crystal, method, remark, result
"a single Rh adatom at a B step (with a triangular microfacet), with W in every second site of its edge, of Rh(111)", RPBE, the same calculation in r2SCAN+rVV10 missed its lab check on barriers; the added element's arrangement is assumed, "energy barrier for adatom hops across the upper terrace 0.281 eV; hopping activation energy along the base of the step 1.044 eV; E_a for step descent by hopping (initial state at the upper step edge) 0.258 eV; Ehrlich–Schwöbel barrier via hopping (saddle-point energy at the step minus that on the terrace) -0.723 eV; step-edge exchange barrier for downward transport, referenced to the adatom at the upper edge 0.641 eV; additional step-edge barrier for exchange descent, taken as descent saddle energy minus terrace saddle energy -0.340 eV"
one adsorbed Ir atom at an A-type step (square microfacet) of Ir(111) with an alternating Ir–Ge step edge, GGA-PBEsol, "the same calculation in r2SCAN+rVV10 missed its lab check on barriers; the adatom is metastable, as it's lower once it enters or rearranges the surface; it may sink or react before it hops; the added element's arrangement is assumed", "energy barrier for adatom hops across the upper terrace 0.357 eV; hopping activation energy along the base of the step 1.108 eV; E_a for step descent by hopping (initial state at the upper step edge) 1.334 eV; Ehrlich–Schwöbel barrier via hopping (saddle-point energy at the step minus that on the terrace) 0.205 eV; step-edge exchange barrier for downward transport, referenced to the adatom at the upper edge 0.000 eV; additional step-edge barrier for exchange descent, taken as descent saddle energy minus terrace saddle energy -1.129 eV"
single Cu adatom at a B-type step on Cu(111) with Sn in every other edge site, GGA-PBEsol, "the same calculation in r2SCAN+rVV10 missed its lab check on barriers; the adatom is metastable, as it's lower once it enters or rearranges the surface; the added element's arrangement is assumed", "energy barrier for adatom hops across the upper terrace 0.075 eV; hopping activation energy along the base of the step 0.378 eV; E_a for step descent by hopping (initial state at the upper step edge) 0.644 eV; Ehrlich–Schwöbel barrier via hopping (saddle-point energy at the step minus that on the terrace) 0.621 eV; step-edge exchange barrier for downward transport, referenced to the adatom at the upper edge 0.066 eV; additional step-edge barrier for exchange descent, taken as descent saddle energy minus terrace saddle energy 0.043 eV"
"single Mo adatom at an Ti-substituted close-packed step of Mo(110), with every second edge atom replaced by Ti", r2SCAN+rVV10, "this method missed its lab check on barriers; the adatom is metastable, as it's lower once it enters or rearranges the surface; the program warned about an electronic state; the slab's magnetism may be an artefact; the added element's arrangement is assumed", "energy barrier for adatom hops across the upper terrace 0.708 eV; E_a for step descent by hopping (initial state at the upper step edge) 2.276 eV; Ehrlich–Schwöbel barrier via hopping (saddle-point energy at the step minus that on the terrace) 1.815 eV; step-edge exchange barrier for downward transport, referenced to the adatom at the upper edge 0.710 eV; additional step-edge barrier for exchange descent, taken as descent saddle energy minus terrace saddle energy 0.249 eV"